Within DFT-PBEsol, Ce incorporated on the Ba sublattice in barium lanthanum tantalum oxide Ba2LaTaO6 (#148) (12.5% Ce substitution) (remark: doubtful: the moment doesn't fit the electron count, so bands are partly filled on this k-mesh) is found to have a net spin moment of the cell of 1.896 μB and a largest spin moment on one atom of 1.072 μB. Within DFT-r2SCAN, vanadium incorporated on the Al sublattice (site 1 of 3) in Ti-Al compound TiAl2 (#65) (1 out of 24) (remark: doubtful) is found to have a net spin moment of the cell of 1.187 μB. Within DFT-r2SCAN, N incorporated on the O sublattice (site 1 of 6) in potassium sodium niobate (#6) (1 out of 24) is found to have a net spin moment of the cell of 1 μB and a largest spin moment on one atom of 0.664 μB. Within DFT-r2SCAN, O incorporated on the N sublattice (site 2 of 3) in Al2 As5 Ga6 N3 (#1) (1 out of 6) (remark: doubtful) is found to have a net spin moment of the cell of 0.177 μB and a largest spin moment on one atom of 0.008 μB.